First-principles data

Crystal & Symmetry & Case & Theory & DOS within ~0.4 eV of E$_F$ [states/eV per atom] \\
\hline
MgZr$_3$Pd$_{12}$ & P4/mmm, #123 & neutral Mg$_{\mathrm{Pd}}$ (site 3 of 5), cell size N$_{atoms}$ = 32 & r2SCAN-L & 0.191 \\